DFT results

Compound  Space group  System  Functional  Remark  Result
Ba2SrTi3O9 (barium strontium titanium oxide)  Cmmm, No. 65  uniaxially strained by -2.4% along [100]  PBE  -  elastic strain energy 6.610 meV/atom; stress along the uniaxial loading direction (positive for tension) -6.888 GPa
trigonal potassium germanium fluoride  -  uniaxially strained by -0.5% along [0001]  MACE-MPA-0+D3(BJ) (machine-learned potential)  -  elastic strain energy 0.053 meV/atom; stress along the uniaxial loading direction (positive for tension) -0.250 GPa
Be4CuAl intermetallic  F-43m, No. 216  -4.5% equibiaxial strain in (110), other strain components zero  PBE  doubtful  elastic strain energy 44.93 meV/atom
gallium mononitride (GaN)  -  +2.4% isotropic strain within the (10-10) plane  PBE  -  elastic strain energy 14.45 meV/atom; mean biaxial stress (tension positive) 8.072 GPa
cristobalite-type boron orthophosphate  -  +2.25% equibiaxial strain in (001), other strain components zero  MACE-MPA-0+D3(BJ) (machine-learned potential)  -  elastic strain energy 3.156 meV/atom; mean biaxial stress (tension positive) 2.119 GPa
InAl2P3 (indium aluminum phosphide)  P3m1, No. 156  -3.6% isotropic strain within the (0001) plane  PET-OMAD-S (machine-learned potential)  -  elastic strain energy 29.69 meV/atom; mean biaxial stress (tension positive) -6.267 GPa
Ga6PAs2Sb3  Pm  -0.75% uniaxial strain along [001]  PET-MAD-S 1.6 (machine-learned potential)  -  elastic strain energy 0.433 meV/atom; stress along the uniaxial loading direction (positive for tension) -0.741 GPa
In5Sb4Bi  Imm2, No. 44  +0.75% isotropic strain within the (001) plane  PET-OMat-S (machine-learned potential)  -  elastic strain energy 0.452 meV/atom; mean biaxial stress (tension positive) 0.267 GPa